Simulation summary

Calculations on LuAgNa₂Br₆ [P3̄1c] (non-spin-polarized) with r²SCAN+rVV10 yield a formation energy from the elements of -1.61 eV atom⁻¹.
Calculations on CoBi₂O₅ [P1] (non-spin-polarized) with r²SCAN+U+rVV10 yield a formation energy from the elements of -1.26 eV atom⁻¹.
With r2SCAN meta-GGA, we obtain for TiCr3B8 [R3m] (no spin) a formation energy from the elements of -0.49 eV atom⁻¹.
Calculations on In₃Sr₂N₂ [I4/mmm] with r2SCAN meta-GGA yield a formation energy from the elements of -0.30 eV atom⁻¹.